Formula, Space group, System, Method, Remark, Result
Cl-terminated Si0.5Ge0.5(100)-(2×1) (one Cl per dimer atom), -, "Ge2H6 adsorbed, A = 1.22 nm² per cell", transition-state theory on HSE06-D3(BJ)//r2SCAN+rVV10, "not checked against measurements; a lower, reacted state exists; one random arrangement of the alloy", log10 of the rate coefficient for molecular desorption in s⁻¹ at 150 °C 12.7
native copper oxide modeled as Cu2O(100) with 5.6 bridging OH nm⁻², -, "MoCl5 adsorbed on a full inhibitor layer of bis(dimethylamino)dimethylsilane (bound by SiMe2(NMe2)2 + H* → SiC4H12N* + C2H7N; 1.4 per nm²), A = 1.43 nm² per cell", r2SCAN+rVV10, -, d_min(Cl_molecule–H_surface) 2.27 Å; d_min(Cl_molecule–Cu_surface) 2.64 Å; d_min(Mo_molecule–O_surface) 2.17 Å; height of the precursor's Mo relative to the undisturbed layer's topmost non-H atom -1.3 Å; net QTAIM (Bader) charge of the adsorbed species -1.11 e
C54 TiSi2 (133) twin boundary, -, in the a<b<c setting, r²SCAN, not checked against measurements, interfacial energy of the grain boundary 0.612 J m-2; interfacial excess volume per unit area 0.06 Å
gaseous ZnMe(hmds), -, name: (bis(trimethylsilyl)amido)(methyl)zinc, ωB97X-D3(BJ), -, Zn–C distance (center to ligand) 1.930 Å; Zn–N distance 1.831 Å; C–Zn–N interatomic angle 180 deg
alpha-Al2O3, -, "Sb_Al, spin magnetic moments of 1 and 0 μB in charge states +1 and 0, respectively", HSE, one charge is never the lowest (negative U), trap level Et − Ev (+/0) 4.06 eV; trap depth Ec − Et (+/0) 4.06 eV
a-SiO2 with an OH site density of 4.1 sites/nm², -, "p-toluidine adsorbed, A = 1.45 nm² per cell", transition-state theory on rev-vdW-DF2//r2SCAN+rVV10, not checked against measurements; one patch of a glass that a learned potential made; the slab has a lower form, Arrhenius Ea for molecular desorption at 250 °C 1.00 eV; log10 of the rate coefficient for molecular desorption in s⁻¹ at 150 °C 6.7; log10 of the rate coefficient for molecular desorption in s⁻¹ at 250 °C 9.0; log10 of the rate coefficient for molecular desorption in s⁻¹ at 350 °C 10.5; log10 of the rate coefficient for molecular desorption in s⁻¹ at 450 °C 11.6
perovskite CaTiO3 with 6 Zr for Ti in 8 formula units, -, "one quasi-random cell, stress-free, space group P21", r2SCAN+rVV10, not checked against measurements, O contribution to the valence band maximum 0.96; titanium character of the conduction-band-edge states 0.76; zirconium character of the conduction-band-edge states 0.13; oxygen character of the conduction-band-edge states 0.09
T-phase (P42/nmc) Hf0.5Zr0.5O2 (001) film with 6 layers of metal ions and vacuum on both sides, -, "1 peroxo-type O adatom(s) per 26 Å² surface cell on each side, layer-by-layer Hf/Zr ordering, indices of the 3.6 × 3.6 × 5.2 Å bulk cell", r2SCAN+rVV10, not checked against measurements, "Δd_1,2/d_bulk (cation layers counted from the surface, average of both surfaces) 0.4 %; Δd_2,3/d_bulk (cation layers counted from the surface, average of both surfaces) 0.5 %; Δd_3,4/d_bulk (cation layers counted from the surface, average of both surfaces) 0.4 %"
YF3(010) facet, -, "ligand transfer F* + Hhfac → hfac* + HF, which hands hfac to a top Y atom (originally bonded to 8 F), surface area of 1.66 nm² per cell", rev-vdW-DF2//r2SCAN+rVV10, not checked against measurements; the product has a lower form, reaction energy ΔE = E(separated products) − E(separated reactants) 0.33 eV; desorption energy of the gaseous reaction product 0.74 eV
BN, F-43m, "antiphase boundary on (110), after sliding sideways from the ideal structure, with 10×10²⁰ free electrons per cm³", r²SCAN, -, "excess volume per unit fault area, ΔV/A 0.082 Å"
gaseous BH3(SMe2), -, name: (dimethyl sulfide)trihydridoboron, ωB97X-D3(BJ), -, B–H distance (center to ligand) 1.213 Å; B–S distance 1.939 Å; smallest ∠(H–B–H) 114 deg; ∠(H–B–H)_max 115 deg; smallest ∠(H–B–S) 103 deg; θ_max(H–B–S) 105 deg
O⁻ + TeOCl2⁺ ion-pair channel of gas-phase TeO2Cl2 under electron impact, -, -, CCSD(T)//ωB97X-D3(BJ), not checked against measurements, thermochemical reaction threshold ΔE(0 K) 11.14 eV
gas-phase Sb⁻ loss from Sb(CF3)⁻ with CF3 as the neutral fragment, -, -, ωB97M-V//ωB97X-D3(BJ), not checked against measurements, D(0 K) 2.94 eV
proton bound to O at the head-to-tail 90° domain wall on (101) in tetragonal PbTiO3, -, "+1 charge state, defect on the (0.5, 0, 0.5) site of the nonpolar parent phase's unit cell, one defect for every 89 Å² of wall", r2SCAN+rVV10, -, "minimum bond length at H in the minimum-energy configuration at the domain wall 0.97 Å; AIM charge of H (Bader partitioning) at its optimal site at the domain wall 0.56 e; d_min(H) in the preferred domain 0.97 Å; net atomic charge of H from Bader analysis, preferred domain 0.54 e"
clean (110)-oriented InP surface, -, "Cl atom (bonded to Hf; one of 2 alike) of intact adsorbed HfCl4, 0.68 nm⁻² coverage", HSE06 ΔSCF on r2SCAN+rVV10 geometries, not checked against measurements, "EB(Cl 2p3/2) − EB(Cl 2p3/2, Cl bonded to Hf in HfCl4 gas) -2.53 eV"
Ti at the coincidence-site-lattice interface Ru(0001)/β-Si3N4(0001), -, "solute replacing the most compressed Ru atom, one per 1.58 nm², 25:3 surface-cell coincidence, 30° rotation, strain on Si3N4 2.6% and 2.6%", r²SCAN, "not checked against measurements; an idealized interface, with no sites tried inside the Si3N4", "solute segregation energy, referenced to a substitutional site in bulk Ru (negative values favour segregation) -0.73 eV"